TaN (P-6m2), Ir migration by the interstitial mechanism by PBEsol on r2SCAN geometries (remark: not checked against measurements) -> migration barrier (within the (001) plane) 2.15 eV, upper bound on the migration barrier (in all three dimensions) 3.78 eV, solution energy at the highest saddle (against bulk Ir) 14.53 eV
inward migration of atomic nitrogen at the (100) surface of rhodium, adsorbed nitrogen at 5.2 atoms per nm² (3 per cell), only the most loosely bound atom leaving the adlayer, from its most favorable surface site to its most favorable site at most 2.15 Å below the surface by BEEF-vdW + harmonic transition-state theory on rescaled rev-vdW-DF2 geometries and vibrations (remark: not checked against measurements) -> log10 of the rate constant in s⁻¹ (200 °C) -1.2, log10 of the rate constant in s⁻¹ (300 °C) 1.2, log10 of the rate constant in s⁻¹ (400 °C) 2.9
rutile germanium dioxide (#136), Mn_Ge, charge 0, spin 3/2, about D2h symmetry, nucleus: Mn with 6 O at 1.88 to 1.91 Å, part of the defect and with the most spin by HSE06 -> net spin on the atom (in its Voronoi cell) 2.928 electrons, net s spin on the atom (in its PAW sphere) 0.016 electrons, net p spin on the atom (in its PAW sphere) 0.030 electrons, net d spin on the atom (in its PAW sphere) 2.895 electrons
amorphous Ga2O3, Ga atom (bonded to 5 O; to 4 O without the defect; 3.83 Å from the defect) at interstitial H (charge -1; as a hydroxyl; nearest metals Ga at 2.4 Å, Ga at 2.5 Å, Ga at 2.7 Å, Ga at 2.7 Å and Ga at 2.8 Å) by r2SCAN (remark: not checked against measurements; a learned potential made the glass; metals trap two of the electrons; without the cell's charged background, about 0.2 eV higher per unit of positive charge; with the core hole its sign may differ) -> initial-state Ga 1s binding-energy shift (relative to its element's mean in the defect-free film) -0.28 eV, initial-state Ga 1s binding-energy shift (relative to the same atom without the defect) -0.10 eV
layered hexagonal (held flat) AlN with Si on 6.25% of the cation sites and compensating vacancies on 2.08% of the cation sites, clamped to the wurtzite phase's (0001) plane at +3% biaxial strain, one quasi-random Al44Si3N48 cell by PBEsol (remark: not checked against measurements) -> energy relative to the wurtzite film 176.2 meV per formula unit
inward migration of atomic hydrogen at the (111) surface of molybdenum, 1.9 H/nm², most stable subsurface site at depth ≤ 2.15 Å → most stable site at depth 2.15–4.3 Å, no tunneling correction by BEEF-vdW + harmonic transition-state theory on rescaled rev-vdW-DF2 geometries and vibrations (remark: the same calculation in rev-vdW-DF2 missed its lab check) -> log10 of the rate constant in s⁻¹ (200 °C) 11.0, log10 of the rate constant in s⁻¹ (300 °C) 11.4, log10 of the rate constant in s⁻¹ (400 °C) 11.7
hydroxylated α-Al2O3(1-102) surface with 4.1 terminal and 4.1 bridging OH groups per nm², surface O atom (bonded to 2 H and Al; donating an H bond to F, donating an H bond to O; 0.1 Å above the adsorbate-free surface's top heavy atom) beside reacted HF (split into F (on Al) and H (on O)), adsorbed at an areal density of 0.82/nm² by r2SCAN on r2SCAN+rVV10 geometries (remark: other products may be lower) -> Bader charge of O (ground state) -1.48 e, Bader charge of O (with the core hole, counting its charge) -0.95 e
cubic yttrium oxide, Al_Y, 6-fold O-coordinated Y site, mean distance 2.28 Å, total magnetic moment 2 μB for q = +2 and 1 μB for q = +1 by HISS (remark: such values missed their lab check) -> emission width at 0 K (electron capture at charge +2) 0.58 eV
zinc oxide, Pt_Zn, neutral charge state, 2 unpaired e⁻, Pt relaxed off the lattice site, 1e20 cm⁻³ by r2SCAN + T-matrix and Boltzmann transport (remark: this method missed its lab check; leaves out scattering by the defect's spin or reorientation; the longest shear waves are probably too slow; rough, as an atom is too loosely held to be harmonic) -> mean phonon-defect scattering rate (0.5 THz) 7.3 ns⁻¹, mean phonon-defect scattering rate (1 THz) 17 ns⁻¹
boron nitride (#216), nearest-neighbor C_B–Si_B pair, ground-state structure at each charge state q by DD-r2SCAN (remark: the pair may not be bound; not checked against measurements) -> transition level above valence band (+2/0) 4.24 eV, pressure coefficient of the transition level's height above the valence band (+2/0) 7 meV/GPa, pressure coefficient of the transition level's depth below the conduction band (+2/0) -3 meV/GPa
clean anatase-TiO2(101) slab, C atom (bonded to 3 H and N; one of 4 alike) of intact adsorbed SiMe2(NMe2)2, adsorbed at an areal density of 0.86/nm² by HSE06 ΔSCF on r2SCAN+rVV10 geometries (remark: not checked against measurements) -> core-level C 1s binding-energy shift (relative to C bonded to 3 H and N in gaseous SiMe2(NMe2)2) -0.16 eV
amorphous ternary oxide containing indium and gallium in a mole ratio of 1 to 1, O atom (neighbours Ga at 1.86 Å (which has 4 O), Ga at 1.90 Å (5 O), In at 2.10 Å (6 O)), defect-free quenched configuration #7, spectral broadening 1 eV, measured ZnO peak used as the energy calibration standard by r2SCAN with half a core hole (remark: such values missed their lab check; a learned potential made the glass) -> onset of the O K-edge absorption (where the cross-section reaches 0.25 Mb) 532.50 eV, centroid of the O K-edge absorption (over 528 to 548 eV) 539.42 eV, peak energy of the O K-edge absorption (1st of 2 peaks) 534.5 eV, peak energy of the O K-edge absorption (2nd of 2 peaks) 539.0 eV
titanium nitride (#225), ordered alloy with hafnium at a site fraction x = 1/8 on the titanium sublattice, neutral Ti7HfN8 cell of symmetry Fm-3m, in tension along [100], other stresses relaxed by r2SCAN -> volume change (at 13.8% tensile strain) 9.3 %, volume change (at 15% tensile strain) 10.1 %, volume change (at 17.5% tensile strain) 11.8 %
product complex of the gas-phase ligand exchange Nb(N(CH3)2)5 + Al(CH3)3 → Nb(N(CH3)2)4(CH3) + Al(N(CH3)2)(CH3)2, multiplicity: singlet by ωB97X-D3(BJ) -> Al-N distance (bond that the reaction forms) 1.94 Å, Al-N Mayer bond order (bond that the reaction forms) 0.62
amorphous Si3N4 with 4.3 F and 4.3 NH per nm², etch step (*N)2(*NH)SiF + HF(g) + H2O(g) → (*N)(*NH)SiF2 + *NH + H2O(g) (HF breaking the Si-N back bond (to *N), with H2O as the proton's relay), at the Si that starts bonded to F at 1.59, N at 1.69, N at 1.80 and N at 1.84 Å, whose 1.80 Å bond breaks, 1.16 nm² cell by transition-state theory on RPBE//r2SCAN+rVV10 (remark: r2SCAN+rVV10 missed its lab check on barriers; a lower path may exist; its edge-sharing tetrahedra may be unusually reactive; one patch of a glass that a learned potential made; one site of one small amorphous model; the surface is metastable, as it has a lower form) -> log10 of the rate constant of crossing the barrier in s⁻¹ (from the adsorbed state, 25 °C) -14.1, log10 of the rate constant of crossing the barrier in s⁻¹ (from the adsorbed state, 250 °C) -3.1, log10 of the rate constant of crossing the barrier in s⁻¹ (from the adsorbed state, 600 °C) 2.6
gallium arsenide, nearest-neighbor Zn_Ga–V_Ga pair, total magnetic moment 2 μB for q = 0 and 1 μB for q = -1 by r2SCAN (remark: the same atoms are lower as another defect; it has rearranged away from the named sites; the spin is unsure; one vibration describes it poorly; from an extrapolated curve; such barriers missed their lab check, and real ones can be far lower) -> classical capture barrier from the configuration-coordinate curves (hole capture at charge -1) 0.07 eV
reaction Co(EtCp)2* → Co(cyclo[C(CHCH3)CHCHCHCH])(EtCp)* + H* on Si-terminated CoSi2(111) precovered with 4.7 I per nm², slab cell with a surface area of 1.49 nm² by harmonic transition-state theory on rev-vdW-DF2 (remark: this method missed its lab check on clean surfaces' barriers; includes a transfer of charge that depends on the cell, and is probably overstated; may be too fast, as any rise to the separated fragments isn't counted) -> log10 of the forward rate constant in s⁻¹ (200 °C) 2.8, log10 of the forward rate constant in s⁻¹ (300 °C) 4.6, log10 of the forward rate constant in s⁻¹ (400 °C) 5.8
a-Y2Si2O7, one He atom, most stable site in a single supercell, center 2.56 Å from the nearest unperturbed host atom, shortest guest–host distance d(He–O) = 2.60 Å, static by r2SCAN+rVV10 (remark: a learned potential made the glass) -> harmonic wavenumber of the guest with the glass held still (highest mode) 300 cm-1, harmonic wavenumber of the guest with the glass held still (2nd highest mode) 170 cm-1, harmonic wavenumber of the guest with the glass held still (3rd highest mode) 120 cm-1
gallium nitride, Ir_Ga, in the q = +2 charge state by HSE06 (partly with r2SCAN force constants) + T-matrix (remark: not checked against measurements; the defect's scattering is probably a little low; a charged defect's resonance can depend on the cell's size; from a small supercell, whose images affect the defect strongly) -> lowest resonant phonon-scattering frequency (sharp or broad, from the scattering phase shifts) 2.5 THz
interstitial Si atom in the vicinity of the SiO2/Si3N4 interface, 2.3 Å from interface 1 on the a-Si3N4 side, q = +2: 2 N neighbours, q = -2: 1 N + 3 Si neighbours by HSE06 (remark: one site in one model; its rebonding leaves an atom further out short of a bond) -> net spin moment (charge state +2) 0.00 μB, length of the Si atom's shortest bond, to N (charge state +2) 1.805 Å, intrinsic atomic orbital (IAO) charge of the Si atom (charge state +2) 0.76 e
bare (110)-oriented tantalum surface, surface Ta atom (bonded to H and 10 Ta, and to C and Al of the adsorbate; 0.1 Å above the adsorbate-free surface's top heavy atom) beside reacted AlMe2Cl (split into C2H5Al (on Ta), H (on Ta) and Cl (on Ta)), adsorbed at an areal density of 0.81/nm² by RPBE ΔSCF on r2SCAN+rVV10 geometries (remark: its lab check passed, but had no case like this; other products may be lower) -> core-level Ta 4f7/2 binding energy (from the Fermi level, calibrated to one measured line) 22.14 eV, core-level Ta 4f7/2 binding-energy shift (relative to the substrate's own line) 0.58 eV
the reaction Al(CH3CH(CH2)CH3)(iPr-amd)* → Al(iPr-amd)* + CH3CH(CH2)CH3* on Al/Cu-terminated η2-CuAl(001) (axes b < c < a), iPr-amd: N,N'-diisopropylacetamidinate by rev-vdW-DF2 -> Al-C distance in the transition state (breaking bond) 3.03 Å, magnitude of the transition state's imaginary frequency (rigid slab) 26 cm-1, net Bader charge on the adsorbate in the transition state 0.09 e, zero-point correction to the forward barrier -0.03 eV
Hf0.5Zr0.5O2:Ca (Pca2₁, 6.25% cation-site substitution, 3.12% of O sites vacant for charge balance), (001) thin film, in-plane biaxial strain +2%, one Hf15Zr15Ca2O62 quasirandom supercell, homogeneous ferroelectric switching along the polar/spacer layer-exchange path by r2SCAN+rVV10 -> volume per cation site (at the transition state) 34.90 Å³, calculated band gap (at the transition state) 3.96 eV
an extra Ta atom in amorphous Ru80P20, relaxed from the largest voids, mean over sites by RPBE on r2SCAN geometries (remark: not checked against measurements; a learned potential made the glass) -> solution energy (against bulk Ta) -0.28 eV
Si0.5Ge0.5(100), with OH on each dimer's Si and H on its Ge, on alternate sides of the row, band of the Ge-H stretch of GeH bonded to Ge and two Si (one mode per cell) at the reacting site after the step O-H* + MoO2Cl2 → O-MoO2Cl* + HCl, 1.2 nm² per periodic cell by PBEsol (remark: one random arrangement of the alloy; the product may have lower forms) -> harmonic wavenumber 2028 cm-1
atomic nitrogen occupying a subsurface interstice of nickel/silicon-terminated NiSi(010), cell convention b < a < c, N, 1.7 nm⁻², most stable site with depth d ≤ 2.15 Å by BEEF-vdW on rescaled rev-vdW-DF2 geometries (remark: the same calculation in rev-vdW-DF2 missed its lab check on pure metals; a host atom moved far off its site; metastable, as a structure with a displaced host atom lies lower) -> absorption energy (N taken from gaseous NH3 minus 3/2 H2, negative if exothermic) 1.96 eV, energy relative to N on the surface 2.04 eV
bare VN(100) slab, recoil ejection of N from the surface, outward normal impulse on the nitrogen atom, bound to the surface via 5 vanadium neighbors and recessed 0.09 Å from the highest atom, 0.67 nm² simulation cell at 0 K by r2SCAN molecular dynamics (remark: not checked against measurements; r2SCAN probably overstates the slab's magnetism; from the kinematics of one elastic head-on hit from behind, so not a sputtering threshold) -> minimum He ion energy to give the threshold recoil 11.4 eV, minimum Ne ion energy to give the threshold recoil 8.14 eV, minimum Ar ion energy to give the threshold recoil 10.2 eV, minimum Kr ion energy to give the threshold recoil 16.0 eV, minimum Xe ion energy to give the threshold recoil 22.6 eV, minimum electron energy to give the threshold recoil 48.0 keV
AlP (F-43m), in shear on (111) along [11-2], other stresses relaxed by r2SCAN (remark: not checked against measurements; another distortion may set in much earlier) -> engineering shear strain at the peak stress 42 %
iPrOH adsorbed on fluorinated monoclinic HfO2(001), with 7.6 bridging F per nm², undissociated, 0.95 molecules/nm² by r2SCAN+rVV10 (remark: not checked against measurements; one of several forms of this termination; the surface is metastable, as it has a lower form) -> adsorption energy (negative if bound) -1.66 eV
amorphous SiO2 between TiN(001) electrodes with 1.7 more O per nm², Al on N's site (2.0 Å into the amorphous SiO2 from the electrode's outer plane; nearest its centre are Al at 0.0 Å, O at 1.8 Å and O at 1.8 Å) in a stack by PBEsol on r2SCAN geometries (remark: atoms' shifts narrowly missed their lab check; one small model of the interface; atoms move off their sites) -> initial-state O 1s binding-energy shift caused by the defect (one atom 1.8 Å from the defect's centre, the lower in value of 2 sorts there) 0.71 eV, initial-state O 1s binding-energy shift caused by the defect (one atom 1.8 Å from the defect's centre, the higher in value of 2 sorts there) 0.88 eV, initial-state Ti 2p binding-energy shift caused by the defect (one atom 2.8 Å from the defect's centre) -0.82 eV, initial-state Ti 2p binding-energy shift caused by the defect (one atom 3.0 Å from the defect's centre) -0.18 eV, initial-state Ti 2p binding-energy shift caused by the defect (one atom 3.1 Å from the defect's centre) -0.75 eV, initial-state Si 2p binding-energy shift caused by the defect (one atom 3.1 Å from the defect's centre) 0.54 eV
ScAl (#221), one Ar atom captured by the Al monovacancy, argon with 8 Sc and 1 Al in its coordination shell by PBEsol on rescaled r2SCAN geometries (remark: not checked against measurements) -> binding energy of interstitial Ar to the vacancy (positive if they attract, without zero-point energy) 3.27 eV, binding energy of interstitial Ar to the vacancy (positive if they attract, with zero-point energy from r2SCAN) 3.29 eV
amorphous In-Ga-Zn oxide (In:Ga:Zn = 4:1:1), Ga atom (neighbours O at 1.84, 1.90, 2.01, 2.03 and 2.03 Å; nearest metal Zn at 2.81 Å), defect-free, quenched sample 6 by r2SCAN (remark: not checked against measurements; a learned potential made the glass) -> initial-state Ga 1s binding-energy shift (relative to its element's mean in the defect-free film) 0.11 eV